Calculated properties

Calculations on an O vacancy in the interfacial region of orthorhombic Hf0.5Zr0.5O2(100) on amorphous Al2O3 (0.1 Å into the amorphous Al2O3 from interface 2, at a site bonded to 2 Al + 1 Hf + 1 Zr) with HSE06 hybrid DFT (remark: one site in one model; the glass itself may hold the carrier; this method missed its lab check) yield a trap energy above the o-Hf0.5Zr0.5O2 valence band maximum, 0/-1 transition of 5.00 eV, a (0/-1) thermodynamic charge transition level referenced to the conduction-band minimum of orthorhombic Hf0.5Zr0.5O2, positive downward of 0.57 eV, a thermodynamic transition level ε(0/-1) relative to the valence band maximum of amorphous Al2O3 of 4.52 eV and a separation between the amorphous Al2O3 conduction-band edge and the 0/-1 trap level, EC − Et of 0.91 eV.